Calculated properties

We ran HSE06 hybrid DFT on a N-for-O substitution neighboring a Cl-for-O substitution in baddeleyite (zirconium dioxide) (charge +3, spin 1/2, on the O site with 3 Zr at a mean 2.09 Å and the O site with 3 Zr at a mean 2.09 Å, about C1 symmetry, nucleus: Zr with 7 O at 2.07 to 2.29 Å, 3.02 Å from the atom with the most spin) (remark: the isotropic part is numerically unsure by about 3 MHz; the isotropic part lacks core polarization) and found that its isotropic ⁹¹Zr HFCC is -10.9 MHz.

We ran DD-PBE0 on HSE06 geometries on a W-for-Hf substitution neighboring a Mg-for-Hf substitution in ordered Hf0.5Zr0.5O2 (Pc) (polar orthorhombic phase, Hf and Zr in alternate (001) planes, charge -2, spin 1, about C1 symmetry, nucleus: Zr with 7 O at 2.03 to 2.26 Å, 3.4 Å from the atom with the most spin) (remark: hardly checked against measurements for such a metal; the isotropic part is numerically unsure by about 3 MHz; the isotropic part lacks core polarization) and found that its isotropic ⁹¹Zr HFCC is -8.38 MHz.